First-principles data

GGA-PBEsol predicts that SrAl2SnSi [I4mm, tetragonal] has a bulk modulus of 48 GPa.